{"compound": "amorphous In-Ga-Zn oxide (In:Ga:Zn = 3:1:1)", "system": "O atom (bonded to 2 In and 2 Ga; to 2 In and 1 Ga without the defect; 3.16 Å from the defect) at interstitial H (charge +1; as a hydroxyl; nearest metals Zn at 2.3 Å, In at 2.6 Å, In at 2.6 Å, In at 2.6 Å and In at 3.0 Å)", "method": "HSE06 on r²SCAN geometries", "remark": "such values missed their lab check; a learned potential made the glass; the structure isn't a minimum in HSE06; includes a lasting rearrangement of the glass", "quadrupole coupling C_Q of ¹⁷O [MHz]": 4.36}
{"compound": "amorphous 2:1:3 indium-gallium-zinc oxide", "system": "O atom (bonded to 2 In and 2 Zn; 3.76 Å from the defect) at an O vacancy (charge +2; the missing O was bonded to 1 In, 1 Ga and 2 Zn; nearest metals Zn at 2.2 Å, Ga at 2.3 Å, Zn at 2.4 Å, In at 2.6 Å and Zn at 3.4 Å)", "method": "LAK on r²SCAN geometries", "remark": "such values missed their lab check; a learned potential made the glass", "quadrupole coupling C_Q of ¹⁷O [MHz]": -3.00}
{"compound": "amorphous Ga-Zn oxide (Ga:Zn = 2:1)", "system": "O atom (bonded to 2 Ga and 2 Zn; 2.84 Å from the defect) at interstitial H (charge -1; as a hydroxyl; nearest metals Zn at 2.3 Å, Ga at 2.4 Å, Ga at 2.5 Å, Ga at 2.7 Å and Ga at 2.8 Å)", "method": "r2SCAN", "remark": "such values missed their lab check; a learned potential made the glass; metals trap two of the electrons; includes a lasting rearrangement of the glass", "quadrupole coupling C_Q of ¹⁷O [MHz]": 2.43, "field-gradient asymmetry η": 0.26}
{"compound": "amorphous 1:1:2 indium-gallium-zinc oxide", "system": "O atom (bonded to 1 In, 1 Ga and 1 Zn; 2.82 Å from the defect) at an O vacancy (charge 0; the missing O was bonded to 2 Ga and 1 Zn; nearest metals Zn at 1.5 Å, Ga at 1.8 Å, Ga at 2.1 Å, Zn at 3.1 Å and Zn at 3.3 Å)", "method": "r2SCAN", "remark": "such values missed their lab check; a learned potential made the glass; includes a lasting rearrangement of the glass", "quadrupole coupling C_Q of ¹⁷O [MHz]": 5.69, "field-gradient asymmetry η": 0.56}
{"compound": "amorphous InGaO_x (In/Ga = 1/2)", "system": "O atom (bonded to 3 Ga at 1.85 to 1.96 Å) (the higher in coupling of 2 such), non-defective cell, melt-quench realization 4", "method": "r²SCAN with semicore states", "remark": "such values missed their lab check; a learned potential made the glass", "quadrupole coupling C_Q of ¹⁷O [MHz]": 5.71}
{"compound": "amorphous GaZnO_x (Ga/Zn = 5/1)", "system": "O atom (bonded to 3 Ga; 2.79 Å from the defect) (the lower in coupling of 2 such) at an O vacancy holding one H (charge +1; as H on metal; the missing O was bonded to 3 Ga; nearest metals Ga at 1.7 Å, Ga at 2.3 Å, Ga at 2.5 Å, Ga at 2.9 Å and Ga at 3.3 Å)", "method": "r2SCAN", "remark": "such values missed their lab check; a learned potential made the glass", "quadrupole coupling C_Q of ¹⁷O [MHz]": 5.31, "field-gradient asymmetry η": 0.19}
{"compound": "amorphous 5:1:6 indium-gallium-zinc oxide", "system": "O atom (bonded to 1 Ga and 2 Zn; 3.08 Å from the defect) at interstitial H (charge +1; as a hydroxyl; nearest metals Zn at 2.4 Å, Ga at 2.5 Å, In at 2.7 Å, In at 2.7 Å and In at 3.0 Å)", "method": "HSE06 on r²SCAN geometries", "remark": "such values missed their lab check; a learned potential made the glass; includes a lasting rearrangement of the glass", "quadrupole coupling C_Q of ¹⁷O [MHz]": 4.79}
{"compound": "amorphous Ga₂O₃", "system": "O atom (bonded to 3 Ga at 1.82 to 1.95 Å), non-defective cell, melt-quench realization 7", "method": "LAK on r²SCAN geometries", "remark": "such values missed their lab check; a learned potential made the glass", "quadrupole coupling C_Q of ¹⁷O [MHz]": 5.88}
{"compound": "amorphous 2:3:1 indium-gallium-zinc oxide", "system": "O atom (bonded to 2 In and 2 Ga; 2.85 Å from the defect) at an O vacancy (charge 0; the missing O was bonded to 1 In and 2 Ga; nearest metals Ga at 1.6 Å, Ga at 1.6 Å, In at 2.3 Å, Ga at 3.5 Å and Ga at 3.8 Å)", "method": "HSE06 on r²SCAN geometries", "remark": "such values missed their lab check; a learned potential made the glass", "quadrupole coupling C_Q of ¹⁷O [MHz]": -3.89}
{"compound": "amorphous InZnO_x (In/Zn = 5/1)", "system": "O atom (bonded to 4 In at 2.12 to 2.38 Å) (the higher in coupling of 2 such), non-defective cell, melt-quench realization 7", "method": "r²SCAN with semicore states", "remark": "such values missed their lab check; a learned potential made the glass", "quadrupole coupling C_Q of ¹⁷O [MHz]": -1.26}
{"compound": "amorphous InZnO_x (In/Zn = 2/1)", "system": "O atom (bonded to 3 In and 1 Zn at 2.09 to 2.33 Å), non-defective cell, melt-quench realization 8", "method": "r²SCAN with semicore states", "remark": "such values missed their lab check; a learned potential made the glass", "quadrupole coupling C_Q of ¹⁷O [MHz]": -3.12}
{"compound": "amorphous In-Ga oxide (In:Ga = 2:1)", "system": "O atom (bonded to 2 In and 1 Ga; 3.27 Å from the defect) at interstitial H (charge -1; as a hydroxyl; nearest metals In at 2.5 Å, Ga at 2.7 Å, In at 2.8 Å, In at 2.8 Å and Ga at 2.9 Å)", "method": "LAK on r²SCAN geometries", "remark": "such values missed their lab check; a learned potential made the glass; it may ionize in a larger cell; metals trap two of the electrons, and in HSE06 such forms are almost never as stable as charge +1; includes a lasting rearrangement of the glass", "quadrupole coupling C_Q of ¹⁷O [MHz]": 3.82}
{"compound": "amorphous Ga-Zn oxide (Ga:Zn = 1:1)", "system": "O atom (bonded to 2 Ga and 2 Zn at 1.86 to 2.48 Å), defect-free, quenched sample 5", "method": "LAK on r²SCAN geometries", "remark": "such values missed their lab check; a learned potential made the glass; the sign means little, as η is near 1", "quadrupole coupling C_Q of ¹⁷O [MHz]": 3.42}
{"compound": "amorphous InZnO_x (In/Zn = 1/2)", "system": "O atom (bonded to 3 In and 2 Zn at 1.95 to 2.48 Å), non-defective cell, melt-quench realization 7", "method": "LAK on r²SCAN geometries", "remark": "such values missed their lab check; a learned potential made the glass", "quadrupole coupling C_Q of ¹⁷O [MHz]": 2.06}
{"compound": "amorphous InGaO_x (In/Ga = 1/1)", "system": "O atom (bonded to 2 In and 2 Ga; 2.63 Å from the defect) at an O vacancy holding one H (charge +1; as H on metal; the missing O was bonded to 3 Ga; nearest metals Ga at 1.7 Å, Ga at 2.0 Å, Ga at 2.3 Å, Ga at 3.3 Å and In at 3.5 Å)", "method": "LAK on r²SCAN geometries", "remark": "such values missed their lab check; a learned potential made the glass", "quadrupole coupling C_Q of ¹⁷O [MHz]": 2.69}
{"compound": "amorphous InGaO_x (In/Ga = 1/5)", "system": "O atom (bonded to 3 Ga; 2.98 Å from the defect) at an O vacancy holding one H (charge -1; as H on metal; the missing O was bonded to 1 In and 2 Ga; nearest metals Ga at 1.6 Å, Ga at 2.0 Å, In at 2.2 Å, Ga at 3.3 Å and Ga at 3.3 Å)", "method": "r2SCAN", "remark": "such values missed their lab check; a learned potential made the glass; metals trap two of the electrons, and in HSE06 such forms are almost never as stable as charge +1", "quadrupole coupling C_Q of ¹⁷O [MHz]": 4.92, "field-gradient asymmetry η": 0.35}
{"compound": "amorphous In-Ga-Zn oxide (In:Ga:Zn = 1:2:1)", "system": "O atom (bonded to 2 Ga and 1 Zn; 3.31 Å from the defect) at an O vacancy (charge 0; the missing O was bonded to 1 In and 2 Ga; nearest metals Ga at 1.4 Å, Ga at 1.5 Å, In at 3.3 Å, In at 3.4 Å and Ga at 3.5 Å)", "method": "LAK on r²SCAN geometries", "remark": "such values missed their lab check; a learned potential made the glass; includes a lasting rearrangement of the glass", "quadrupole coupling C_Q of ¹⁷O [MHz]": 3.84}
{"compound": "amorphous InGaO_x (In/Ga = 3/1)", "system": "O atom (bonded to 4 In; 3.86 Å from the defect) at an O vacancy (charge 0; the missing O was bonded to 4 In; nearest metals In at 1.7 Å, In at 2.3 Å, In at 2.6 Å, In at 2.7 Å and Ga at 2.9 Å)", "method": "r2SCAN", "remark": "such values missed their lab check; a learned potential made the glass; it may ionize in a larger cell", "quadrupole coupling C_Q of ¹⁷O [MHz]": 3.00, "field-gradient asymmetry η": 0.84}
{"compound": "amorphous InZnO_x (In/Zn = 1/5)", "system": "O atom (bonded to 4 Zn; to 1 In and 3 Zn without the defect; 3.93 Å from the defect) at an O vacancy with one H 3.5 Å away (charge -1; as H on metal; the missing O was bonded to 1 In and 3 Zn; the metals nearest to the vacant site are In at 1.6 Å, Zn at 1.9 Å, Zn at 2.6 Å, Zn at 2.6 Å and Zn at 3.0 Å)", "method": "r2SCAN", "remark": "such values missed their lab check; a learned potential made the glass; metals trap two of the electrons, and in HSE06 such forms are almost never as stable as charge +1; includes a lasting rearrangement of the glass", "quadrupole coupling C_Q of ¹⁷O [MHz]": -2.14, "field-gradient asymmetry η": 0.64}
{"compound": "amorphous GaZnO_x (Ga/Zn = 1/2)", "system": "O atom (bonded to 1 Ga and 3 Zn; 3.41 Å from the defect) at an O vacancy (charge 0; the missing O was bonded to 2 Ga and 1 Zn; nearest metals Zn at 1.5 Å, Ga at 1.9 Å, Ga at 2.4 Å, Ga at 2.9 Å and Zn at 3.2 Å)", "method": "HSE06 on r²SCAN geometries", "remark": "such values missed their lab check; a learned potential made the glass; includes a lasting rearrangement of the glass", "quadrupole coupling C_Q of ¹⁷O [MHz]": 3.69}
{"compound": "amorphous 2:1:1 indium-gallium-zinc oxide", "system": "O atom (bonded to 4 In; to 3 In and 1 Ga without the defect; 2.25 Å from the defect) at an O vacancy (charge +2; the missing O was bonded to 2 In and 1 Ga; nearest metals In at 2.0 Å, In at 2.3 Å, Ga at 2.5 Å, In at 3.1 Å and In at 3.4 Å)", "method": "r2SCAN", "remark": "such values missed their lab check; a learned potential made the glass; includes a lasting rearrangement of the glass", "quadrupole coupling C_Q of ¹⁷O [MHz]": -1.11, "field-gradient asymmetry η": 0.85}
{"compound": "amorphous 4:1:1 indium-gallium-zinc oxide", "system": "O atom (neighbours Ga at 1.85 Å (which has 4 O), In at 2.06 Å (5 O), In at 2.14 Å (5 O); 2.33 Å from the defect) at an O vacancy (charge +2; the missing O was bonded to 2 In and 1 Ga; nearest metals In at 2.5 Å, Ga at 2.6 Å, In at 2.6 Å, In at 3.2 Å and In at 3.5 Å)", "method": "LAK on r²SCAN geometries", "remark": "such values missed their lab check; a learned potential made the glass", "quadrupole coupling C_Q of ¹⁷O [MHz]": 5.09, "field-gradient asymmetry η": 0.15}
{"compound": "amorphous 2:1:2 indium-gallium-zinc oxide", "system": "O atom (bonded to 1 In and 2 Ga; 2.78 Å from the defect) at an O vacancy holding one H (charge +1; as H on metal; the missing O was bonded to 2 Ga and 1 Zn; nearest metals Ga at 1.7 Å, Zn at 2.1 Å, Ga at 2.8 Å, Zn at 2.9 Å and In at 3.4 Å)", "method": "LAK on r²SCAN geometries", "remark": "such values missed their lab check; a learned potential made the glass; includes a lasting rearrangement of the glass", "quadrupole coupling C_Q of ¹⁷O [MHz]": 5.60}
{"compound": "amorphous InGaZnO4 of low density (4.75 g/cm³)", "system": "O atom (bonded to 1 In, 2 Ga and 1 Zn; to 1 In and 2 Ga without the defect; 2.68 Å from the defect) at an O vacancy (charge +2; the missing O was bonded to 2 Ga and 2 Zn; nearest metals Ga at 1.7 Å, Zn at 2.1 Å, Ga at 2.5 Å, Zn at 2.7 Å and Ga at 3.1 Å)", "method": "LAK on r²SCAN geometries", "remark": "such values missed their lab check; a learned potential made the glass; includes a lasting rearrangement of the glass", "quadrupole coupling C_Q of ¹⁷O [MHz]": 4.69}